{"formula": "Pb2AlNbO6", "sg": "Fm-3m", "xc": "PBEsol", "remark": "doubtful: two programs disagree under PBEsol", "lowest zone-center optical phonon frequency (negative if imaginary) [cm⁻¹]": 17.83}
{"formula": "Mg3Y2CuAu", "sg": "P1", "xc": "optB88-vdW", "remark": "doubtful: it includes the strain energy of another functional's geometry", "E_form [eV atom⁻¹]": -0.35}